Simulation summary

Formula; Case; Functional; Remark; Initial-state O 1s binding-energy shift (relative to its element's mean in the defect-free film) [eV]; Initial-state O 1s binding-energy shift (relative to the same atom without the defect) [eV]
low-density amorphous InGaZnO4 (5.53 g/cm³); "O atom (bonded to 1 In, 1 Ga and 2 Zn; 2.95 Å from the defect) at interstitial H (charge -1; as a hydroxyl; nearest metals Zn at 2.5 Å, Ga at 2.6 Å, In at 2.7 Å, Zn at 2.8 Å and Ga at 3.0 Å)"; r2SCAN; "not checked against measurements; a learned potential made the glass; the structure isn't a minimum in HSE06; metals trap two of the electrons, and in HSE06 such forms are almost never as stable as charge +1; includes a lasting rearrangement of the glass; without the cell's charged background, about 0.2 eV higher per unit of positive charge; with the core hole its sign may differ"; 0.23; -0.05